Formula & Space group & Theory & Relative energy vs. the C2/c polymorph [meV/atom] \\
\hline
alpha-cristobalite SiO$_{2}$ & P4$_{1}$2$_{1}$2, tetragonal & DFT-PBE & -1.40 \\